Calculated properties

OH-terminated SiO2(101) (α-cristobalite, single silanols, 4.9 OH nm⁻²), etch step (*O)SiF3 + SF4(g) → *OSF3 + SiF4(g) (SF4 breaking the last Si-O back bond; once the site has reacted with 2 HF), 1.63 nm² cell | r²SCAN+rVV10 | theoretical energy gap Eg of the thin slab with its surface states prior to the reaction 6.63 eV | theoretical HOMO–LUMO gap of the thin slab after the step (including surface states, any gaseous product removed) 5.39 eV
β-Si3N4(0001) surface with 6.0 F atoms and 6.0 NH groups per nm², etch step (*N)2(*NH)SiF + CHF3(g) → (*N)2SiF2···*NH(CHF2) (CHF3 adding across the Si-N back bond (to *NH)), 1.50 nm² cell | HSE06-D3(BJ)//r²SCAN+rVV10 (remark: one edge is a state of the slab's back) | theoretical energy gap Eg of the thin slab with its surface states prior to the reaction 4.98 eV | E_HOMO (slab, before reaction, vs. vacuum) -6.93 eV | lowest unoccupied level of the slab relative to the vacuum level before reaction -1.95 eV | theoretical transition-state bandgap of the thin slab with surface states 2.87 eV | theoretical energy gap Eg of the thin slab with its surface states after reaction, before product desorption 4.99 eV
clean Si(001)-2×1, calculated in a cell of four dimers, neutral Ge atom on Si's site, 1.18 nm² cell | r²SCAN+rVV10 (remark: its k-points omit Γ, so the gap may be too wide) | theoretical gap of the thin slab with its surface states (with Ge in the fourth atomic layer (between the dimer rows)) 0.46 eV | theoretical gap of the thin slab with its surface states (with Ge in the fourth atomic layer (under a dimer row)) 0.45 eV
H-covered Si(110) with one adatom bound to each topmost Si, etch step (*Si)(*SiH)2SiH + H2O(g) + H2O(g) → (*Si)(*SiH)2Si(OH) + H2(g) + H2O(g) (H2O replacing H, with a second H2O as the proton's relay), 1.25 nm² cell | r²SCAN+rVV10 (remark: its k-points omit Γ, so the gap may be too wide) | theoretical energy gap Eg of the thin slab with its surface states prior to the reaction 2.07 eV | theoretical transition-state bandgap of the thin slab with surface states 2.00 eV | theoretical HOMO–LUMO gap of the thin slab after the step (including surface states, any gaseous product removed) 2.07 eV